First-principles data

According to PBE, GaTlSb₂ (P4/mmm) (same cell size and shape as TlGaBi₂) (remark: doubtful) has a mean Fermi speed of 8.326 10⁵ m/s.
According to PBE, ordered Sn₀.₅Ge₀.₅ (C2/m) (remark: doubtful) has a mean Fermi speed of 8.699 10⁵ m/s.